DFT results

Compound  Symmetry  Theory  Net magnetic moment [μB/atom]
HgAu3Rb2  Pmma, No. 51  r²SCAN  0.0
H5B7O8  C2, No. 5  PBE  0.0
ThPO4F  P2_1/c, No. 14  r²SCAN  0.0
AlB2O4F  Cm, No. 8  r²SCAN  0.0
NbAcO4  Cmc2_1, No. 36  r²SCAN  0.0
(HClO)(Cl2)  P21/c  r2SCAN+D4  0.0
CoW4B3  I4/mcm, No. 140  r²SCAN  0.0
CuLi2CsS2  I4/mmm, No. 139  r2SCAN+rVV10  0.0
ZnBaGeO4  P6_3, No. 173  HSE06  0.0
FeMn2LiF8  Immm, No. 71  PBE  0.4
Fe2SeS3  P2_1, No. 4  r2SCAN+rVV10  0.0
RuTlO3  R-3, No. 148  r²SCAN  0.0
Zr4NiZn  I422  r²SCAN  0.0
PdFeLi3O5  C2/m, No. 12  r2SCAN+U  0.0
WTiSi  P-62m, No. 189  r²SCAN  0.0
Cd3Cs2Te4  Ibam, No. 72  r2SCAN+rVV10  0.0